DFT results

Crystal, Symmetry, Functional, Result
Na4LiI5, Immm, PET-OMat-S (machine-learned potential), "shear modulus (VRH average) 8.67 GPa; Young's modulus (Voigt–Reuss–Hill average) 21.97 GPa; ν_H 0.267; longitudinal sound velocity v_l (polycrystalline) 2.734 km s⁻¹; speed of sound (shear waves, polycrystal) 1.542 km s⁻¹; θ_D from elastic constants 158.6 K"
ordered Ta0.25Nb0.75AsP, "P1, #1", PET-MAD-S 1.6 (machine-learned potential), shear modulus (VRH average) 78.53 GPa; Young's modulus (Voigt–Reuss–Hill average) 194.4 GPa; maximum phonon frequency at Γ (simulation cell) 339.3 cm⁻¹; ΔH_mix relative to NbAsP (C2/m) and TaAsP (C2/m) 0.487 meV per atom; ν_H 0.238; longitudinal sound velocity v_l (polycrystalline) 5.668 km s⁻¹
K1 Li1 Na1 Sb1, "R3m, #160", MACE-MPA-0 (machine-learned potential), shear modulus (VRH average) 9.92 GPa; Young's modulus (Voigt–Reuss–Hill average) 24.46 GPa; elastic stiffness constant C11 36.41 GPa; elastic stiffness constant C12 9.74 GPa; elastic stiffness constant C13 7.07 GPa; elastic stiffness constant C33 21.64 GPa
ordered Pb2CdSe0.5S1.5Te, "Cm, #8", DFT-PBEsol, shear modulus (VRH average) 21.45 GPa; Young's modulus (Voigt–Reuss–Hill average) 57.25 GPa; maximum phonon frequency at Γ (simulation cell) 209.9 cm⁻¹; ΔH_mix relative to Pb2CdSe2Te (P3m1) and Pb2CdS2Te (P3m1) 4.183 meV per atom; ν_H 0.335; longitudinal sound velocity v_l (polycrystalline) 3.333 km s⁻¹